Computed values

compound  symmetry  case  method  calculated E_gap [eV]  experimental value
cubic diamond (carbon)  -  -  GW (G0W0@PBE)  5.58  band gap 5.3 eV (diamond, 0 K)
Al4MgZnO8  F-43m, no. 216  -1% equibiaxial strain in (111)  HSE06@PBE  6.23  -
ZrCl4  P2/c  -4.5% uniaxial strain along [010], other dimensions held  PBE0@PBE  5.76  -
Co4GeSi3  R3  -  LAK  0.00  -
In2GaAlSb4  P3m1, no. 156  -3.6% equibiaxial strain in (11-20)  TPSS  0.00  -
NbWS2Se2  -  freestanding sheet, under an in-plane biaxial strain of -0.75%  RPBE  0.00  -
Sn3S2Se  C2/c  -  DFT-PBE  0.00  -
AlNO4  I-4  -  GW (G0W0@PBE)  8.90  -